We ran r2SCAN + T-matrix and Boltzmann transport on boron substituting for oxygen in Ga1 In1 O4 Zn1 (space group R3m, rhombohedral) (B_O in an ordered model, O site with 3 Ga / 1 Zn nearest neighbours, defect charge +3, B displaced from the lattice site, interstitial-plus-vacancy-like, phonon–free-carrier scattering omitted, averaged over crystal directions) (remark: this method missed its lab check on dopants that give free carriers; the defect's scattering is probably a little low; the real, disordered material conducts heat much less well; its structure depends on the supercell's size) and found that its threshold defect concentration (lowering the lattice thermal conductivity at 300 K by 10%) is 9.4e+18 cm⁻³ and its threshold defect concentration (lowering the lattice thermal conductivity at 300 K by 50%) is 1.6e+20 cm⁻³.
When cobalt substituting for indium in cubic In2O3 (S6-symmetric In site, q = +1, 1 unpaired electron(s), no free-carrier scattering) is calculated with PBEsol (partly with r2SCAN force constants) + T-matrix and Boltzmann transport (remark: the same calculation in r2SCAN missed its lab check on dopants that give free carriers; the defect's scattering is probably a little low; leaves out scattering by the defect's spin or reorientation; the change in the bonds probably reaches beyond the atoms calculated; sensitive to a small gap between the defect's levels), the threshold defect concentration (lowering the lattice thermal conductivity at 300 K by 10%) is 1.7e+20 cm⁻³.
When aluminum at an interstitial site in cubic GaP (defect charge +1, carrier-phonon scattering not included) is calculated with HSE06 (partly with r2SCAN force constants) + T-matrix and Boltzmann transport (remark: the same calculation in r2SCAN missed its lab check on dopants that give free carriers; the defect's scattering is probably a little low; may not be converged in the phonon mesh), the threshold defect concentration (lowering the lattice thermal conductivity at 300 K by 10%) is 1e+18 cm⁻³ and the threshold defect concentration (lowering the lattice thermal conductivity at 300 K by 50%) is 2.3e+19 cm⁻³.
We ran r2SCAN + T-matrix and Boltzmann transport on nitrogen at an interstitial site in wurtzite ZnO (space group P6_3mc, hexagonal) (q = +1, 2 unpaired e⁻, directional avg., excl. free-carrier scattering) (remark: this method missed its lab check on dopants that give free carriers; the defect's scattering is probably a little low; leaves out scattering by the defect's spin or reorientation; rough, as an atom is too loosely held to be harmonic) and found that its threshold defect concentration (lowering the lattice thermal conductivity at 300 K by 10%) is 2.6e+19 cm⁻³ and its threshold defect concentration (lowering the lattice thermal conductivity at 300 K by 50%) is 4.2e+20 cm⁻³.
We ran r2SCAN + T-matrix and Boltzmann transport on fluorine at an interstitial site in cubic AlP (defect charge -1, carrier-phonon scattering not included) (remark: this method missed its lab check on dopants that give free carriers; the defect's scattering is probably a little low; rough, as an atom is too loosely held to be harmonic) and found that its threshold defect concentration (lowering the lattice thermal conductivity at 300 K by 10%) is 5.1e+18 cm⁻³ and its threshold defect concentration (lowering the lattice thermal conductivity at 300 K by 50%) is 7e+19 cm⁻³.
We ran HSE06 (partly with r2SCAN force constants) + T-matrix and Boltzmann transport on Co on C's site in C (space group Fd-3m) (charge -2, 3 unpaired electrons, no free-carrier scattering) (remark: the same calculation in r2SCAN missed its lab check on dopants that give free carriers; leaves out scattering by the defect's spin or reorientation; from a small supercell, whose images affect the defect strongly) and found that its threshold defect concentration (lowering the lattice thermal conductivity at 300 K by 10%) is 1.3e+18 cm⁻³ and its threshold defect concentration (lowering the lattice thermal conductivity at 300 K by 50%) is 2e+19 cm⁻³.
We ran r2SCAN + T-matrix and Boltzmann transport on aluminum substituting for zinc in zinc-blende ZnTe (defect charge +1, carrier-phonon scattering not included) (remark: this method missed its lab check on dopants that give free carriers; the defect's scattering is probably a little low) and found that its threshold defect concentration (lowering the lattice thermal conductivity at 300 K by 10%) is 1e+20 cm⁻³.
We ran PBEsol (partly with r2SCAN force constants) + T-matrix and Boltzmann transport on phosphorus at an interstitial site in zinc-blende BAs (defect charge +1, carrier-phonon scattering not included) (remark: the same calculation in r2SCAN missed its lab check on dopants that give free carriers; from a small supercell, whose images affect the defect strongly) and found that its threshold defect concentration (lowering the lattice thermal conductivity at 300 K by 10%) is 4.2e+17 cm⁻³ and its threshold defect concentration (lowering the lattice thermal conductivity at 300 K by 50%) is 4.3e+18 cm⁻³.
When nickel at an interstitial site in corundum-type Ga2O3 (q = +2, 2 unpaired e⁻, directional avg., excl. free-carrier scattering) is calculated with HSE06 (partly with r2SCAN force constants) + T-matrix and Boltzmann transport (remark: the same calculation in r2SCAN missed its lab check on dopants that give free carriers; the defect's scattering is probably a little low; leaves out scattering by the defect's spin or reorientation), the threshold defect concentration (lowering the lattice thermal conductivity at 300 K by 10%) is 4.5e+19 cm⁻³ and the threshold defect concentration (lowering the lattice thermal conductivity at 300 K by 50%) is 7.9e+20 cm⁻³.
We ran r2SCAN + T-matrix and Boltzmann transport on sulfur substituting for germanium in zinc-blende GeSi (space group F-43m, cubic) (ordered structure, neutral charge state) (remark: this method missed its lab check; rough, as its electronic state depends on the k-points; the real, disordered material conducts heat much less well; rough, as a distortion around the defect is nearly unstable; sensitive to a small gap between the defect's levels) and found that its threshold defect concentration (lowering the lattice thermal conductivity at 300 K by 10%) is 3.1e+17 cm⁻³ and its threshold defect concentration (lowering the lattice thermal conductivity at 300 K by 50%) is 8.5e+18 cm⁻³.
When phosphorus at an interstitial site in zinc-blende GaAs (space group F-43m, cubic) (defect charge -1, carrier-phonon scattering not included) is calculated with HSE06 (partly with r2SCAN force constants) + T-matrix and Boltzmann transport (remark: the same calculation in r2SCAN missed its lab check on dopants that give free carriers; the defect's scattering is probably a little low; from a small supercell, whose images affect the defect strongly), the threshold defect concentration (lowering the lattice thermal conductivity at 300 K by 10%) is 4.3e+18 cm⁻³ and the threshold defect concentration (lowering the lattice thermal conductivity at 300 K by 50%) is 7e+19 cm⁻³.
We ran PBEsol (partly with r2SCAN force constants) + T-matrix and Boltzmann transport on iron substituting for zirconium in monoclinic ZrO2 (q = -1, 5 unpaired e⁻, directional avg., excl. free-carrier scattering) (remark: the same calculation in r2SCAN missed its lab check on dopants that give free carriers; the defect's scattering is probably a little low; leaves out scattering by the defect's spin or reorientation; the host's anharmonic force constants fit less well than usual) and found that its threshold defect concentration (lowering the lattice thermal conductivity at 300 K by 10%) is 6.7e+19 cm⁻³.
We ran PBEsol (partly with r2SCAN force constants) + T-matrix and Boltzmann transport on Er on Si's site in 4H-SiC (space group P63mc) (4H polytype, quasi-cubic (k) Si site, charge +1, 2 unpaired electrons, no free-carrier scattering, averaged over directions) (remark: the same calculation in r2SCAN missed its lab check on dopants that give free carriers; the defect's scattering is probably a little low; leaves out scattering by the defect's spin or reorientation; rough, as its electronic state depends on the k-points; sensitive to a small gap between the defect's levels) and found that its threshold defect concentration (lowering the lattice thermal conductivity at 300 K by 10%) is 1.4e+18 cm⁻³ and its threshold defect concentration (lowering the lattice thermal conductivity at 300 K by 50%) is 2.8e+19 cm⁻³.
We ran HSE06 (partly with r2SCAN force constants) + T-matrix and Boltzmann transport on hydrogen substituting for arsenic in zinc-blende InAs (space group F-43m, cubic) (charge state 0, optimized geometry with off-center H, similar to an interstitial-vacancy complex) (remark: the same calculation in r2SCAN missed its lab check; from a small supercell, whose images affect the defect strongly) and found that its threshold defect concentration (lowering the lattice thermal conductivity at 300 K by 10%) is 3e+18 cm⁻³ and its threshold defect concentration (lowering the lattice thermal conductivity at 300 K by 50%) is 4.9e+19 cm⁻³.
We ran PBEsol (partly with r2SCAN force constants) + T-matrix and Boltzmann transport on a vacancy on the N sublattice of wurtzite InN (charge state +1, free-carrier scattering neglected, directionally averaged) (remark: the same calculation in r2SCAN missed its lab check on dopants that give free carriers; the defect's scattering is probably a little low; the host's gap nearly or wholly closes in this functional; a lower structure may have been missed; this charge state may not be the stable one) and found that its threshold defect concentration (lowering the lattice thermal conductivity at 300 K by 10%) is 2.4e+18 cm⁻³ and its threshold defect concentration (lowering the lattice thermal conductivity at 300 K by 50%) is 3.8e+19 cm⁻³.
We ran r2SCAN + T-matrix and Boltzmann transport on boron at an interstitial site in diamond-cubic Ge (defect charge -1, carrier-phonon scattering not included) (remark: this method missed its lab check on dopants that give free carriers; rough, as its electronic state depends on the k-points) and found that its threshold defect concentration (lowering the lattice thermal conductivity at 300 K by 10%) is 5.2e+18 cm⁻³ and its threshold defect concentration (lowering the lattice thermal conductivity at 300 K by 50%) is 8.4e+19 cm⁻³.
We ran PBEsol (partly with r2SCAN force constants) + T-matrix and Boltzmann transport on oxygen at an interstitial site in zinc-blende AlSb (neutral charge state) (remark: the same calculation in r2SCAN missed its lab check; from a small supercell, whose images affect the defect strongly; rough, as an atom is too loosely held to be harmonic) and found that its threshold defect concentration (lowering the lattice thermal conductivity at 300 K by 10%) is 8.2e+18 cm⁻³ and its threshold defect concentration (lowering the lattice thermal conductivity at 300 K by 50%) is 1.3e+20 cm⁻³.
We ran PBEsol (partly with r2SCAN force constants) + T-matrix and Boltzmann transport on P on O's site in monoclinic HfO2 (space group P21/c) (threefold O site, charge +1, P relaxed off the site, like an interstitial beside a vacancy, no free-carrier scattering, averaged over directions) (remark: the same calculation in r2SCAN missed its lab check on dopants that give free carriers; the defect's scattering is probably a little low; the host's anharmonic force constants fit less well than usual) and found that its threshold defect concentration (lowering the lattice thermal conductivity at 300 K by 10%) is 2.9e+19 cm⁻³ and its threshold defect concentration (lowering the lattice thermal conductivity at 300 K by 50%) is 4.5e+20 cm⁻³.
When Cr on Al's site in wurtzite AlN (space group P63mc) (charge -1, 4 unpaired electrons, no free-carrier scattering, averaged over directions) is calculated with r2SCAN + T-matrix and Boltzmann transport (remark: this method missed its lab check on dopants that give free carriers; the defect's scattering is probably a little low; leaves out scattering by the defect's spin or reorientation), the threshold defect concentration (lowering the lattice thermal conductivity at 300 K by 10%) is 2.9e+18 cm⁻³ and the threshold defect concentration (lowering the lattice thermal conductivity at 300 K by 50%) is 5.5e+19 cm⁻³.
When N on Sb's site in zinc-blende GaSb (space group F-43m) (neutral) is calculated with r2SCAN + T-matrix and Boltzmann transport (remark: this method missed its lab check), the threshold defect concentration (lowering the lattice thermal conductivity at 300 K by 10%) is 1.4e+19 cm⁻³ and the threshold defect concentration (lowering the lattice thermal conductivity at 300 K by 50%) is 2e+20 cm⁻³.